Calculations on the thallium tin vanadium iodide TlSnVI₆ (P312) with r²SCAN+U+rVV10 yield an electron effective mass of 4.40 m₀.
With r2SCAN meta-GGA, we obtain for BiGaSeO$_6$ (P$\bar{3}$1c) an electron effective mass of 0.53 m₀.
With r²SCAN+U, we obtain for RbMnHP$_3$O$_{10}$ (C2/c) an electron effective mass of 0.89 m₀.
With r²SCAN+rVV10, we obtain for C₇H₁₂AgN₅S₃ (#2) an electron effective mass of 2.50 m₀.
With r2SCAN meta-GGA, we obtain for Cs$_2$(OH)F (P2$_1$/m) an electron effective mass of 0.43 m₀.
With r2SCAN meta-GGA, we obtain for Ca$_3$N$_2$ (calcium nitride) (P$\bar{3}$m1) an electron effective mass of 1.10 m₀.
Experimentally, TiO2 (anatase, I41/amd) has an electron mass of 1 m_e (smallest effective mass, slightly oxygen-deficient). With r2SCAN meta-GGA, we obtain for TiO$_2$ (titanium dioxide) (Pnma) an electron effective mass of 2.90 m₀.
Calculations on BaZnSiO$_4$ (barium zinc orthosilicate) (Cm) with r2SCAN meta-GGA yield an electron effective mass of 0.45 m₀.
With r2SCAN meta-GGA, we obtain for ZnAs$_2$O$_4$ (zinc metaarsenite) (P4$_2$/mbc) an electron effective mass of 1.00 m₀.
Calculations on breathing pyrochlore LiInCr$_4$S$_8$ with r2SCAN meta-GGA yield an electron effective mass of 0.31 m₀.
Calculations on K2NHS2O7 (P21/c) with r2SCAN meta-GGA yield an electron effective mass of 1.30 m₀.
Calculations on BaCaSn (P6$_3$mc) with r2SCAN meta-GGA yield an electron effective mass of 0.26 m₀.
Calculations on SrIn2N2 (P63/mmc) with r2SCAN meta-GGA yield an electron effective mass of 0.12 m₀.
With r²SCAN+rVV10, we obtain for C$_{20}$H$_{17}$GeN (P$\bar{1}$) an electron effective mass of 2.60 m₀.
Calculations on Nd3CoAlS7 (P63) with r2SCAN meta-GGA yield an electron effective mass of 10.00 m₀.
Calculations on Cs$_2$TeOF$_4$ (Cmcm) with r2SCAN meta-GGA yield an electron effective mass of 2.70 m₀.
Calculations on LiAg$_4$F$_5$ (I4) with r2SCAN meta-GGA yield an electron effective mass of 0.66 m₀.
With r²SCAN+rVV10, we obtain for C$_{16}$H$_{20}$Cl$_2$N$_4$O$_4$ (C2) an electron effective mass of 3.90 m₀.
Calculations on Pb3Cu3(PO4)4 (C2/c) with r2SCAN meta-GGA yield an electron effective mass of 31.00 m₀.
With r²SCAN+rVV10, we obtain for TlCu(SO$_4$)(OH) (P2$_1$/m) an electron effective mass of 34.00 m₀.
Calculations on GaCr$_5$S$_8$ (Cm) with r2SCAN meta-GGA yield an electron effective mass of 3.20 m₀.
With r²SCAN+U, we obtain for K$_2$PbNiO$_4$ (C2) an electron effective mass of 0.45 m₀.
Calculations on CePtH5 (Imm2) with r2SCAN meta-GGA yield an electron effective mass of 0.77 m₀.
With r²SCAN+rVV10, we obtain for Ca$_3$In$_2$Cl$_8$ (C2/m) an electron effective mass of 2.50 m₀.